Calculated properties

Compound  Case  Method  Remark  Binding energy Eb of the chlorine 2p3/2 level with respect to the vacuum level of the surface without adsorbates (calibrated to one measured line) [eV]
hydroxylated m-HfO2(001) slab with 7.6 bridge-bonded OH per nm² of surface  Cl atom (bonded to Al, and to Hf of the surface) of intact adsorbed AlCl3, coverage 0.95 × 10¹⁴ cm⁻²  PBEsol ΔSCF on r²SCAN+rVV10 geometries  its lab check passed, but had no case like this; at best metastable, as a reacted form is lower  204.41